compound & symmetry & system & method & remark & e²qQ/h (⁹¹Zr) [MHz] & atomic spin population (Voronoi partitioning) [electrons] \\
\hline
monoclinic ZrO2 & P21/c & La on Zr's site, charge +1, spin 1, about C1 symmetry, nucleus: Zr with 7 O at 2.03 to 2.33 Å, 3.96 Å from the atom with the most spin & r2SCAN on HSE06 geometries & a lower, rearranged state exists & 25.1 & 0.005 \\